With transition-state theory with Eckart tunneling on PBE0-D3(BJ)//ωB97X-D3(BJ), we obtain for the bimolecular gas-phase exchange NiHCl + SiH4 → NiH2 + SiH3Cl (remark: not checked against measurements) a log10 of the rate constant in cm³ molecule⁻¹ s⁻¹ (100 °C, high-pressure limit) of -18.4, a log10 of the rate constant in cm³ molecule⁻¹ s⁻¹ (200 °C, high-pressure limit) of -16.9, a log10 of the rate constant in cm³ molecule⁻¹ s⁻¹ (300 °C, high-pressure limit) of -16.0 and a log10 of the rate constant in cm³ molecule⁻¹ s⁻¹ (400 °C, high-pressure limit) of -15.4.

With transition-state theory with Eckart tunneling on ωB97M-V//ωB97X-D3(BJ), we obtain for the gas-phase ligand exchange NbH2F3 + SiH4 → NbH3F2 + SiH3F (remark: not checked against measurements) a log10 of the rate constant in cm³ molecule⁻¹ s⁻¹ (100 °C, high-pressure limit) of -18.7, a log10 of the rate constant in cm³ molecule⁻¹ s⁻¹ (200 °C, high-pressure limit) of -17.6, a log10 of the rate constant in cm³ molecule⁻¹ s⁻¹ (300 °C, high-pressure limit) of -16.8 and a log10 of the rate constant in cm³ molecule⁻¹ s⁻¹ (400 °C, high-pressure limit) of -16.2.

With transition-state theory with Eckart tunneling on r2SCAN-D4//ωB97X-D3(BJ), we obtain for the gas-phase ligand exchange Ir(CH3)3F3 + Al(CH3)3 → Ir(CH3)4F2 + Al(CH3)2F (remark: not checked against measurements; part of the path wasn't followed, so the barrier may be higher; overstated, as the saddle lies below the reactants; the pair may be trapped as a complex; strong spin-orbit coupling is left out) a log10 of the rate constant in cm³ molecule⁻¹ s⁻¹ (100 °C, high-pressure limit) of -9.5, a log10 of the rate constant in cm³ molecule⁻¹ s⁻¹ (200 °C, high-pressure limit) of -9.5, a log10 of the rate constant in cm³ molecule⁻¹ s⁻¹ (300 °C, high-pressure limit) of -9.8 and a log10 of the rate constant in cm³ molecule⁻¹ s⁻¹ (400 °C, high-pressure limit) of -10.4.

Calculations on the gas-phase ligand exchange Rh(EtCp)(chd) + Al(CH3)3 → Rh(CH3)(chd) + Al(EtCp)(CH3)2 (chd: 1,3-cyclohexadiene) with transition-state theory with Eckart tunneling on PW6B95-D3(BJ)//ωB97X-D3(BJ) (remark: not checked against measurements; in ωB97M-V at 300 °C it's limited by the products' separation, so only an upper bound) yield a log10 of the rate constant in cm³ molecule⁻¹ s⁻¹ (100 °C, high-pressure limit) of -33.0, a log10 of the rate constant in cm³ molecule⁻¹ s⁻¹ (200 °C, high-pressure limit) of -27.7, a log10 of the rate constant in cm³ molecule⁻¹ s⁻¹ (300 °C, high-pressure limit) of -24.2 and a log10 of the rate constant in cm³ molecule⁻¹ s⁻¹ (400 °C, high-pressure limit) of -21.7.